First-principles data

According to r²SCAN+rVV10, the 151Eu Mössbauer spectrum of Pb2EuI6 [R-3m] has an isomeric shift of Eu referred to EuF3 of -13.1 mm/s, a Eu Mössbauer quadrupole coupling constant e²qQ of 0.77 mm/s, an electric field gradient V_zz at Eu of 0.61 ×10²¹ V/m² and a η_Q(Eu) of 0.00.

According to DFT (r2SCAN), the 151Eu Mössbauer spectrum of Eu2Pt2O7 [Fd-3m] has an isomeric shift of Eu referred to EuF3 of 1.6 mm/s.

According to r²SCAN+rVV10, the 151Eu Mössbauer spectrum of Eu2AgTe4 [P-4m2] has an isomeric shift of Eu referred to EuF3 of -10.8 mm/s, a Eu Mössbauer quadrupole coupling constant e²qQ of 6.25 mm/s, an electric field gradient V_zz at Eu of 4.97 ×10²¹ V/m² and a η_Q(Eu) of 0.39.

At the DFT (r2SCAN) level, the 151Eu Mössbauer spectrum of NaBaEuSi3O9 [P212121] shows an isomeric shift of Eu referred to EuF3 of 1.9 mm/s.